First-principles data

PET-OMat-S (machine-learned potential) run on CuAl3 (P4/mmm) finished: shear modulus (VRH average) = 28.29 GPa, polycrystalline Young's modulus (Hill) = 76.89 GPa, energy difference ΔE with respect to the C2/m phase = -37.08 meV/atom, Hill-averaged Poisson ratio = 0.359, longitudinal wave velocity of the polycrystalline aggregate = 5.649 km s⁻¹, shear sound speed (polycrystalline) = 2.648 km s⁻¹